PET-OMat-S (machine-learned potential) run on AgCdGaTeSe2 (Cc, #9) finished: bulk elastic modulus = 43 GPa
DFT-PBEsol run on Rb2PBr5 (I4mm, #107) finished: bulk elastic modulus = 12 GPa
DFT-r2SCAN run on BaSeAs2O8 (C2/m) finished: bulk elastic modulus = 57 GPa
MACE-MPA-0 (machine-learned potential) run on Na2AgCl3 (C2/m, #12) finished: bulk elastic modulus = 27 GPa
PET-MAD-S 1.6 (machine-learned potential) run on Ti3Ag3S8 (R-3m) finished: bulk elastic modulus = 75 GPa
DFT-HSE06 run on Nb2RhAl3 (P63/mmc, #194) finished: bulk elastic modulus = 178 GPa
SevenNet-0+D3(BJ) (machine-learned potential) run on La2HFCl4 (C2/m, #12) (remark: doubtful: it relaxed to a cell whose proportions differ from the given one's by over 8%) finished: bulk elastic modulus = 35 GPa
DFT-r2SCAN run on ScTaAu8 (P4/m, #83) finished: bulk elastic modulus = 162 GPa
Stillinger-Weber (force field) run on HgZn3STe3 (P3m1) finished: bulk elastic modulus = 64 GPa
DFT-PBEsol run on NaZn2GaO4 (I-42m, #121) finished: bulk elastic modulus = 114 GPa
Stillinger-Weber (force field) run on ordered ZnTe0.25S0.25Se0.5 (Pm, #6) finished: bulk elastic modulus = 80 GPa
MACE-MPA-0 (machine-learned potential) run on LaYSc8Ni10 (I4/mmm) finished: bulk elastic modulus = 99 GPa
optPBE-vdW run on Mg4ZnCdO6 (Pm, #6) finished: bulk elastic modulus = 149 GPa
DFT-PBEsol run on ordered MgS0.6Te0.2Se0.2 (Imm2, #44) finished: bulk elastic modulus = 67 GPa
DFT-PBEsol run on VCo2NiSi5 (P3m1, #156) finished: bulk elastic modulus = 190 GPa
PET-OMat-S (machine-learned potential) run on MgRuCoSi (F-43m, #216) finished: bulk elastic modulus = 177 GPa
DFT-r2SCAN run on Sc3MnS4 (Pm-3m) finished: bulk elastic modulus = 101 GPa
PET-OMat-S (machine-learned potential) run on Ti2TaNi2Al5 (P4/mbm) finished: bulk elastic modulus = 134 GPa
PET-OMat-S (machine-learned potential) run on MoNi2Zn (P4/mmm) finished: bulk elastic modulus = 186 GPa
DFT-PBEsol run on BaCa2Sn (Cmcm, #63) finished: bulk elastic modulus = 23 GPa
DFT-PBEsol run on Ba2SrPd (Immm, #71) finished: bulk elastic modulus = 14 GPa
PET-OMAD-S (machine-learned potential) run on HfTi2PtAu2Al3 (Amm2, #38) finished: bulk elastic modulus = 142 GPa
SevenNet-l3i5 (machine-learned potential) run on Nb2CoNi3 (P63/mmc, #194) finished: bulk elastic modulus = 236 GPa
DFT-PBEsol run on Nb2Ni7 (C2/m, #12) finished: bulk elastic modulus = 240 GPa